[DFT-PBE] LiAuB2C2 [P-3m1]: V/N = 13 Å^3/atom
[MACE-MPA-0 (machine-learned potential)] NbV2MoS6 [R3], +0.5% isotropic strain within the (0001) plane: ΔE vs. the undeformed cell = 0.230 meV/atom, average in-plane normal stress (+ tensile, − compressive) = 0.406 GPa
[DFT-PBEsol] SnSi3O8 [C2/m], -2% [010] uniaxial strain: largest Si–ligand distance in the first coordination shell = 1.901 Å, average strain perpendicular to the loading direction = 0.653 %
[DFT-PBE] YbMg2SbBi [P3m1]: average electron effective mass = 0.25 m0
[GFN1-xTB (tight binding)] Si4GeSn3 [P2], -1% isotropic strain within the (001) plane: V/N = 25 Å^3/atom
[DFT (LDA)] ZrTe5, nanosheet, under an in-plane biaxial strain of +2.4%: computed E_gap = 0.0 eV
[DFT-PBEsol] Na2MnF6 [Fm-3m] (remark: doubtful): average electron effective mass = 6.37 m0
[DFT-PBEsol] CsGaRe2O6 [P4/mmm] (remark: doubtful): maximum site-projected spin moment = 0.111 μB
[DFT-PBE] h-MgO [P63/mmc]: ε_s = 7; vs measured: MgO (Fm-3m): static permittivity = 9.6 (298 K, dc)
[DFT-PBE] MgZn2O3 [Cmc21], +1% isotropic strain within the (010) plane: average electron effective mass = 0.23 m0
[DFT-PBEsol] PbSnO3 [Pm-3m], on the lattice of PbTiO3: G_VRH = 117.5 GPa, E_Hill = 308.2 GPa, elastic stiffness constant C11 = 486.2 GPa, elastic stiffness constant C12 = 164.8 GPa, elastic stiffness constant C44 = 95.14 GPa
[r2SCAN+rVV10] wurtzite InAs [P63mc]: Debye temperature from elastic wave velocities = 245.0 K; vs measured: InAs (F-43m): Debye temperature = 249 K (bulk value)
[DFT-PBEsol] Ir3NiSi4 [R3], lattice parameters set to Co3NiSi4 values: mean nearest-neighbor separation = 2.294 Å, average of the 13 shortest interatomic distances from the Ir site = 2.533 Å
[optB88-vdW] As2TaNbO8 [Pm]: average electron effective mass = 1.60 m0
[DFT-PBE] Y3Sc2GaN6 [Cm] (remark: doubtful: it includes the strain energy of another functional's geometry): enthalpy of formation = -1.4 eV/atom
[WC] TaSi3C4 [P3m1], +3% [11-20] uniaxial strain, lateral dimensions fixed: density of states N(E) averaged over approximately E_F ± 0.4 eV = 0.154 states/eV per atom
[DFT-PBEsol] VMoO5 [P4/n], sheared by +2.4% between the [001] and [110] axes (remark: doubtful): ΔE vs. the undeformed cell = 0.403 meV/atom, shear stress τ = 0.390 GPa
[DFT-PBEsol] RhCu [P-6m2], ε_biax = +2% in the (0001) plane, all other strains zero: mean nearest-neighbor separation = 2.632 Å, minimum distance from Rh to its nearest neighbors = 2.632 Å, largest Rh–ligand distance in the first coordination shell = 2.676 Å
[DFT-PBE] willemite-II Si3N4 [I-43d], sheared by +2.25% between the [001] and [110] axes: mean nearest-neighbor separation = 1.751 Å, minimum distance from N to its nearest neighbors = 1.748 Å, largest N–ligand distance in the first coordination shell = 1.764 Å
[DFT (r2SCAN)] InCuO [Cmme]: enthalpy of formation = -0.6 eV/atom
[PET-OMAD-S (machine-learned potential)] In2Sb2SeTe5 [Cm]: V/N = 30 Å^3/atom
[DFT (LDA)] CsAlH4 [Cmc21]: average electron effective mass = 1.00 m0
[DFT (r2SCAN)] TiWGe [P-62m], +1% biaxial strain in the (11-20) plane, other dimensions held: density of states N(E) averaged over approximately E_F ± 0.2 eV = 0.772 states/eV per atom, ΔE vs. the undeformed cell = 3.681 meV/atom, average in-plane normal stress (+ tensile, − compressive) = 3.930 GPa
[DFT-PBE] Cu2InGaS4 [I-4]: computed direct band gap = 0.321 eV
[SevenNet-0+D3(BJ) (machine-learned potential)] In4AlP5 [R3m]: lowest zone-center optical phonon frequency (negative if imaginary) = 40.04 cm⁻¹
[DFT-PBE] La2CrCo2Ga5 [Ibam]: maximum site-projected spin moment = 3.100 μB
[DFT-PBEsol] BaTe2 [I4/mcm], -1% biaxial strain in the (001) plane (remark: doubtful: the gap is so narrow that the bands may be inverted): average electron effective mass = 0.34 m0
[DFT-PBEsol] Bi2RuAlO6 [R-3]: V/N = 11 Å^3/atom
[DFT (r2SCAN)] YLuO3 [P-3m1]: hole effective mass m_h* harmonically averaged over directions = 0.962 m0
[r2SCAN+rVV10] InB3N3Sb [Pmm2], pressurized to 8 GPa: computed E_gap = 0.0 eV
[optB88-vdW] TiCrB3 [Cmcm], lattice parameters set to TiMoB3 values: magnetization M = 0.2 Bohr magnetons per atom
[MACE-MPA-0 (machine-learned potential)] InGa2AlAs4 [R3m]: enthalpy of formation = -0.3 eV/atom